{"formula": "amorphous In-Ga oxide (In:Ga = 1:1)", "case": "Ga atom (bonded to 4 O; 3.83 Å from the defect) at an O vacancy holding one H (charge +1; as H on metal; the missing O was bonded to 1 In and 2 Ga; nearest metals Ga at 1.9 Å, In at 2.3 Å, Ga at 2.8 Å, In at 3.5 Å and In at 3.6 Å)", "xc": "HSE06 on r2SCAN geometries", "remark": "such values missed their lab check; a learned potential made the glass", "⁷¹Ga quadrupole coupling constant (C_Q) [MHz]": 23.2}
{"formula": "initially bare TiN(100), after adding 8.4 O per nm²", "case": "one impact of a neutral 25 eV Ar atom, incident along the normal, aimed at a point 0.1 Å from the highest Ti atom, on a line that passes 0.10 Å from Ti at the top and 1.90 Å from O 0.2 Å above the top, slab at 0 K, depths below the host's highest atom, negative above it", "xc": "r2SCAN molecular dynamics", "remark": "one trajectory, not a mean", "slab kinetic energy at 1.2 fs [eV]": 0.00, "slab kinetic energy at 7.1 fs [eV]": 0.00, "slab kinetic energy at 13 fs [eV]": 0.00, "slab kinetic energy at 18.9 fs [eV]": 0.00, "slab kinetic energy at 24.9 fs [eV]": 0.37, "slab kinetic energy at 28.7 fs [eV]": 4.12}
{"formula": "bare (0001) face of beta-Si3N4", "case": "O atom (bonded to C, and to Si of the surface) of intact adsorbed HCOOH, coverage 0.67 × 10¹⁴ cm⁻²", "xc": "HSE06 ΔSCF on r2SCAN+rVV10 geometries", "remark": "its lab check passed, but had no case like this; the surface is metastable, as it has a lower form; at best metastable, as a reacted form is lower", "O 1s BE (vs. E_vac of the adsorbate-free surface, one-point calibration to experiment) [eV]": 537.43}
{"formula": "diamond (carbon)", "case": "carbon–magnesium defect pair (C(i)–Mg(C)), charge -2, C1 but nearly Cs symmetry, local vibrational mode: the 2nd highest of 2 found about its light atoms, mostly of atoms other than the defect's C", "xc": "PBEsol at r2SCAN's lattice", "remark": "the defect has a further local mode, which wasn't calculated", "harmonic wavenumber [cm-1]": 1442}
{"formula": "bare MgO(100)", "case": "Hf atom (bonded to 4 N, and to O of the surface) of intact adsorbed Hf(NEtMe)4, coverage 0.71 per nm²", "xc": "HSE06 ΔSCF on r2SCAN+rVV10 geometries", "remark": "not checked against measurements; less sure for a transition metal in a compound", "Hf 4f7/2 BE shift (ref. Hf bound to 4 N in gaseous TEMAH) [eV]": -0.01}
{"formula": "Ga2O3 in the amorphous state", "case": "O atom (bonded to 3 Ga; 3.49 Å from the defect) at an O vacancy holding two H (charge 0; as two H on metals; the missing O was bonded to 3 Ga; nearest metals Ga at 1.8 Å, Ga at 1.9 Å, Ga at 2.0 Å, Ga at 2.8 Å and Ga at 3.2 Å)", "xc": "LAK on r2SCAN geometries", "remark": "such values missed their lab check; a learned potential made the glass", "oxygen-17 quadrupolar coupling C_Q [MHz]": 6.95}
{"formula": "polar orthorhombic Hf0.5Zr0.5O2 (S.G. 29, Pca21), 1.56% O site vacancies, uncompensated", "case": "(001)-oriented film at 0% biaxial strain, single Hf16Zr16O63 special quasirandom structure, lowest unconstrained polarization-switching path found for 32 formula units", "xc": "r2SCAN+rVV10", "remark": "not checked against measurements; a path that begins at a vacancy wasn't tried", "transition-state energy for polarization switching, relative to the initial polar state [meV per formula unit]": 35.8}
{"formula": "C vacancy near the SiO2/4H-SiC(1-100) interface", "case": "2.0 Å into the 4H-SiC from interface 1, at a site bonded to 4 Si, Fermi level at the VBM of 4H-SiC, against graphite", "xc": "HSE06 hybrid DFT", "remark": "one site in one model; the defect moves or rebonds away from this site; not checked against measurements", "E_f (q = +1) [eV]": 2.68}